Simulation summary

SnAl<sub>2</sub>ZnN<sub>4</sub> [Pm, monoclinic], biaxially strained by +1% in the (001) plane; DFT (LDA); calculated band gap 0.98 eV
CdGa7 [Fm-3m]; DFT-HSE06; volume 19.1 Å³/atom
KAsN2 [Fd-3m]; PET-OMAD-S (machine-learned potential); bulk modulus 88 GPa
In<sub>4</sub>CaAs<sub>2</sub> [C2/m, monoclinic]; DFT-r2SCAN; mean distance from the Ca site to its 14 nearest neighbours 3.468 Å